When the band of the O-H stretch of hydrogen-bonded OH bonded to Si (the higher in wavenumber of 2 such; 2 modes per cell) at the reacting site after the step O-H* + SiMe3Cl → O-SiMe3* + HCl on a-SiO2 with 4.1 surface OH sites per nm² (1.5 nm² cell) is calculated with r²SCAN+rVV10 (remark: not checked against measurements; one small patch, and a learned potential made the glass; the product may have lower forms), the IIR per cell (E ⊥ surface) is 25 km/mol. We ran GGA-PBEsol on the band of the rock of CH3 bonded to Si (2 modes per cell) at the reacting site after the step N-H* + SiMe2(NMe2)2 → N-SiMe(NMe2)2* + CH4 on β-Si3N4(0001) with 6.0 NH2/nm² and 6.0 NH/nm² (1.5 nm² cell) (remark: not checked against measurements; the product may have lower forms) and found that its IIR per cell (E ⊥ surface) is 15 km/mol. When the band of the antisymmetric deformation of CH3 bonded to N (mixed with the antisymmetric deformation of CH3 bonded to C; scissor of CH2 bonded to C and N; 10 modes per cell) at the reacting site after the step Hf(NEtMe)4 → Hf(NEtMe)3* + NEtMe* on bare p(2x2) Si(100) slab with buckled Si–Si dimers (1.2 nm² cell) is calculated with GGA-PBEsol (remark: not checked against measurements; the product may have lower forms; rough, from few k-points), the total in-plane IR intensity per cell (both components added) is 230 km/mol. When the band of the bend of CH bonded to two C and Hf (mixed with the C-C stretch of CH bonded to two C; the 3rd highest in wavenumber of 8 such; one mode per cell) at the reacting site after the step O-H* + Hf(MeCp)2Me(OMe) → O-Hf(MeCp)2(OMe)* + CH4 on α-Al2O3(0001) (hydroxylated, bridging OH: 15.3 nm⁻²) (1.4 nm² cell) is calculated with GGA-PBEsol (remark: not checked against measurements; the product may have lower forms; rough, from few k-points), the total in-plane IR intensity per cell (both components added) is 4.9 km/mol. When the band of the torsion of NH2 bonded to Ga (the 3rd highest in wavenumber of 4 such; 3 modes per cell) on GaN(0001) surface with 75% of the surface Ga sites terminated by NH2 and 25% by NH3 (1.0 nm² cell) is calculated with rev-vdW-DF2 (remark: not checked against measurements; the slab has an unscreened polarization field), the IIR per cell (E ⊥ surface) is 1.6 km/mol. When the band of the bend of OH bonded to two Hf (the 2nd highest in wavenumber of 3 such; 4 modes per cell) at the reacting site before the step O-H* + HfCl4 → O-HfCl3* + HCl on (001) facet of monoclinic HfO2 hydroxylated to 7.6 bridging OH sites per nm² (1.1 nm² cell) is calculated with GGA-PBEsol (remark: not checked against measurements), the IIR per cell (E ⊥ surface) is 5.3 km/mol. We ran r²SCAN+rVV10 on the band of the bend of GeH bonded to three Ge (4 modes per cell) at the reacting site before the step SiH3* → SiH* + H2(g) (at two bonded surface atoms (Ge-SiH3 and Ge-H)) on (110)-oriented germanium with hydrogen surface termination outside the reaction site (1.4 nm² cell) (remark: not checked against measurements; this method's intensities are noisy on Si and Ge, and weak ones by twofold or more) and found that its IIR per cell (E ⊥ surface) is 1.6 km/mol. When the band of the symmetric N-H stretch of NH2 bonded to Al and Hf (one mode per cell) at the reacting site after the step N-H* + HfCl4 → N-HfCl3* + HCl on (10-10) surface of AlN with one NH2 group bonded to each outermost aluminum and one hydrogen atom to each outermost nitrogen (0.9 nm² cell) is calculated with rev-vdW-DF2 (remark: not checked against measurements; the product may have lower forms), the IIR per cell (E ⊥ surface) is 2.4 km/mol.